optB88-vdW run on Hf2TiVN4 [P4mm] (remark: doubtful: it includes the strain energy of another functional's geometry) finished: enthalpy of formation = -1.8 eV per atom
MACE-MPA-0 (machine-learned potential) run on CsBiO2 [C2/c] finished: average volume per atom = 26 Å³ per atom
MACE-MPA-0 (machine-learned potential) run on Cd2SnGeO6 [R3], at 4 GPa finished: average volume per atom = 12 Å³ per atom
DFT (LDA) run on PdNiSi2 [P21/m] (remark: doubtful: it includes the strain energy of another functional's geometry) finished: enthalpy of formation = -0.6 eV per atom
DFT-r2SCAN run on B1 yttrium antimonide (remark: without LO-TO splitting) finished: highest Γ-point phonon frequency = 159 cm-1
DFT-PBE run on BaPbSn2O6 [P4/mmm] finished: arithmetic mean of the Voigt and Reuss shear moduli = 82.70 GPa, Young's modulus E in the Hill approximation = 207.2 GPa, C11 = 251.6 GPa, C12 = 84.92 GPa, C13 = 81.96 GPa
r2SCAN+rVV10 run on ScB2N3 [Cmcm] finished: calculated energy band gap = 0.6 eV
SevenNet-l3i5 (machine-learned potential) run on InGaAl2O6 [R3], -1.2% uniaxial strain along [0001] finished: strain-induced change in total energy = 1.225 meV per atom, uniaxial stress (+ tensile, − compressive) = -3.234 GPa